DFT results

- hexagonal AuSrSb (P-6m2), under uniaxial strain of +0.8% in the [11-20] direction: r2SCAN meta-GGA lowest optical phonon at the zone centre (negative if imaginary) 35.04 cm⁻¹